Within r2SCAN, an In atom (neighbours O at 2.06, 2.06 and 2.11 Å; H at 2.32 Å; nearest metal Ga at 2.72 Å; 2.11 Å from the defect) with the most spin in its sphere at an O vacancy holding one H (charge 0; as H on metal; the missing O was bonded to 2 In and 1 Ga; nearest metals In at 2.0 Å, In at 2.1 Å, Ga at 2.2 Å, Ga at 3.4 Å and In at 3.5 Å) in amorphous InGaZnO₄ cooled from the melt at 270 K/ps (remark: a learned potential made the glass; the structure isn't a minimum in HSE06; this form is never the stable one in HSE06) is found to have a net s spin on the atom (in its PAW sphere) of 0.092 electrons, a net p spin on the atom (in its PAW sphere) of 0.080 electrons and a net d spin on the atom (in its PAW sphere) of 0.006 electrons.